Simulation summary

K2TeBr4 (I4/mmm, no. 139)
functional: hybrid DFT (HSE06)
computed Eg^dir: 2.69 eV
computed SOC-corrected band gap: 2.59 eV
computed smallest same-k valence-to-conduction gap with SOC: 2.70 eV